Computed values

Ni4LuGe (space group F-43m), in the LuNi4Sn lattice by DFT-r2SCAN => average distance from each atom to its closest neighbor 2.581 Å, Ge-site bond length averaged over the 16 nearest neighbours 2.903 Å
In4Tl2KRbTe4 (space group C2/m), in the RbKTl2Au4Te4 lattice by DFT-PBEsol => average distance from each atom to its closest neighbor 2.996 Å, In-site bond length averaged over the 3 nearest neighbours 3.019 Å
ZrNi2Si2 (space group I4/mmm), -2.25% biaxial strain in the (110) plane, other dimensions held by DFT-r2SCAN => average distance from each atom to its closest neighbor 2.341 Å, minimum distance from Ni to its nearest neighbors 2.219 Å, distance from nickel to the furthest atom in its first coordination sphere 2.219 Å
PdLa2Mg2 (space group I4/mmm), in the Mg2Sc2Pd lattice by DFT-r2SCAN => average distance from each atom to its closest neighbor 2.890 Å, La-site bond length averaged over the 13 nearest neighbours 3.216 Å
Ga3InTe2S2 (space group P3m1), under +2.25% shear between [1-100] and [11-20] by r2SCAN+D3(BJ) => average distance from each atom to its closest neighbor 2.506 Å, minimum distance from In to its nearest neighbors 2.607 Å, distance from indium to the furthest atom in its first coordination sphere 2.761 Å
AlGa2In3P6 (space group C222), in the In3Ga2AlAs6 lattice by DFT-r2SCAN => average distance from each atom to its closest neighbor 2.515 Å, P-site bond length averaged over the 4 nearest neighbours 2.551 Å
anhydrite (CaSO4) (space group Cmcm), +1.6% strain along [100], no Poisson relaxation by DFT-r2SCAN => average distance from each atom to its closest neighbor 1.625 Å, minimum distance from S to its nearest neighbors 1.479 Å, distance from sulfur to the furthest atom in its first coordination sphere 1.481 Å
HfO2 (space group C2/m), in the TiO2 lattice by DFT-r2SCAN => average distance from each atom to its closest neighbor 1.899 Å, avg. 1NN shell distance (Hf site) 1.972 Å
AlGaY2N4 (space group I-4), in the In2GaAlN4 lattice by DFT-PBEsol => average distance from each atom to its closest neighbor 1.959 Å, Y-site bond length averaged over the 4 nearest neighbours 2.191 Å
NiAs-type CuSn (space group P6_3/mmc), under +1.5% shear between [0001] and [11-20] by DFT-r2SCAN => average distance from each atom to its closest neighbor 2.595 Å, minimum distance from Sn to its nearest neighbors 2.684 Å, distance from tin to the furthest atom in its first coordination sphere 2.713 Å
Ga5As2Sb3 (space group Imm2), on the lattice of In5As2Sb3 by DFT-r2SCAN => average distance from each atom to its closest neighbor 2.702 Å, Ga-site bond length averaged over the 4 nearest neighbours 2.763 Å
CuZrHf (space group P4/mmm), in the HfTiCu lattice by DFT-r2SCAN => average distance from each atom to its closest neighbor 2.731 Å, Zr-site bond length averaged over the 13 nearest neighbours 2.967 Å